First-principles data

Within r²SCAN+rVV10, acetic acid adsorbed on dried amorphous SiO2, with strained, exposed Si and 1.4 free OH per nm² (coverage 0.69 per nm², intact) (remark: one small patch, and a learned potential made the glass; the surface is metastable, as it has a lower form; at best metastable, as a reacted form is lower in r2SCAN+rVV10) is found to have an E_def,surf of 1.25 eV, a deformation energy of the adsorbate of 0.45 eV, an interaction energy between the distorted adsorbate and distorted surface of -3.23 eV and a change in nonlocal dispersion energy on adsorption of -0.22 eV.
Within r²SCAN+rVV10, H2 on bare, buckled-dimer Si0.5Ge0.5(100) with p(2×2) periodicity (coverage 0.82 per nm², intact) (remark: one random arrangement of the alloy) is found to have an E_def,surf of 0.00 eV, a deformation energy of the adsorbate of 0.00 eV, an interaction energy between the distorted adsorbate and distorted surface of -0.06 eV, a change in nonlocal dispersion energy on adsorption of -0.04 eV, a ΔZPE_ads of 0.04 eV and a maximum harmonic frequency of the adsorbate of 4358 cm-1.